Calculated properties

The (Ga<sub>In</sub>–N<sub>O</sub>) defect complex in cubic In<sub>2</sub>O<sub>3</sub> (charge +1, on the In site with 6 O at 2.13 to 2.23 Å, atom: Ga with 1 N at 1.92 Å and 5 O at 1.96 to 2.36 Å, part of the defect) was studied in HSE06 ΔSCF on r²SCAN geometries (remark: such values missed their lab check, which had only other elements), where its Ga 2p XPS chemical shift vs. Ga on the In site (q = 0) equals 0.30 eV.
A surface Hf atom (bonded to 5 O, and to N of the adsorbate; 0.6 Å below the adsorbate-free surface's top heavy atom; one of 2 alike) beside intact adsorbed Hf(NMe2)4 on clean monoclinic HfO<sub>2</sub>(001) surface (coverage 0.95 per nm²) was studied in r²SCAN on r²SCAN+rVV10 geometries (remark: the surface is metastable, as it has a lower form; partly dissociated, with a bond stretched by over 18%; includes a rearrangement of the slab), where its Hf Bader charge (ground state) equals 2.59 e, its Bader charge on Hf in the core-hole state, including the charge of the hole equals 2.72 e and its range of initial-state Hf 4f7/2 core-level shifts among like atoms (max − min) equals 0.23 eV.
Within RPBE, Os/Ir(100) (single adatom) (remark: the same calculation in r2SCAN+rVV10 missed its lab check on metal adatoms) is found to have an energy of adsorption from the free atom (negative for stable adsorption) of -6.268 eV.
Within r²SCAN+rVV10 on rescaled r²SCAN geometries, interstitial P in TaN (P-6m2) (P takes a site of N and pushes that atom out, under 1 bar each of PH3 and H2, if no compound forms) (remark: not checked against measurements; the small cell strains the interstitial, raising its energy) is found to have a base-10 logarithm of the solid solubility of phosphorus at 100 °C in atoms per matrix atom of -95.8, a base-10 logarithm of the solid solubility of phosphorus at 400 °C in atoms per matrix atom of -52.8 and a base-10 logarithm of the solid solubility of phosphorus at 800 °C in atoms per matrix atom of -32.7.
thermal ALD of RhSi on Si-terminated MnP-type RhSi(011) (axes b < a < c) from [RhCl(PF3)2]2, then Si2H6 (doses: 10 Pa for 2 s then 100 Pa for 10 s, with 5 s purges) was studied in a mean-field microkinetic model on rev-vdW-DF2 (worse than guessing on published processes) (remark: this model missed its lab check; growth from the precursor alone may be false; some by-products' volatility is assumed; saturation is unsure, as dense layers rebuild the surface; no growth of RhSi, with solid SiP favoured; that may be false, as this functional puts deposition too far uphill), where its net Rh gain per ALD cycle at a substrate temperature of 200 °C equals 0.043 atoms/nm² and its net Si gain per ALD cycle at a substrate temperature of 200 °C equals 0.058 atoms/nm².
Within HSE06-D3(BJ)//r²SCAN+rVV10, the reaction PH2C(CH3)3(g) → PHC(CH3)3* + H* (dissociative adsorption; PHC(CH3)3 goes to the In atom and H to the P atom) at two top atoms that face each other across a trough (bare In and bare P) on clean InP(110) (1.47 nm² cell) (remark: not checked against measurements) is found to have a pre-reaction adsorption energy (negative = energetically favorable) of -1.34 eV and a reaction energy ΔE (separated reactants → product) of -0.78 eV.
Within HSE, a Si dangling bond (backed by two N and one O) with added S near the interface of SiO2 on Si3N4 (0.7 Å into the amorphous Si3N4 from interface 2) (remark: one site in one model; its depth differs with its charge; the site was built around H, so may be tight; a lower structure may be missing; the passivant also bonds to other atoms; a nearby site is lower; a lower state of another sort isn't counted; not checked against measurements) is found to have an E<sub>bind</sub> of S (isolated-atom reference, positive = stable against loss of the atom), same charge +1 with and without the atom of 1.05 eV.
A surface Si atom (bonded to 3 N, and to C of the adsorbate; 0.2 Å below the adsorbate-free surface's top heavy atom; one of 2 alike) beside reacted MgCp2 (split into C5H5Mg (on N and Si) and C5H5 (on Si)) on pristine (0001) facet of β-phase Si<sub>3</sub>N<sub>4</sub> (coverage 0.67 per nm²) was studied in r²SCAN ΔSCF on r²SCAN+rVV10 geometries (remark: its lab check passed, but had no case like this; the surface is metastable, as it has a lower form; other products may be lower), where its Si 2p3/2 core-level binding energy (CLBE, from the surface's pre-adsorption vacuum level, aligned to one measured peak) equals 106.69 eV, its XPS chemical shift of Si 2p3/2 from the substrate component equals -0.12 eV, its initial-state term of ΔE<sub>B</sub>(Si 2p3/2) relative to the substrate line equals 0.00 eV and its core-hole screening contribution to the Si 2p3/2 BE shift relative to the substrate signal equals -0.12 eV.